Calculated properties

formula  functional  work of separation (WoS) [J/m²]  shortest interatomic distance across the interface [Å]  interfacial contact potential [eV]
Im-3m Li(100) on Fm-3m ScSe(100)  r²SCAN+rVV10  0.716  2.39  0.0675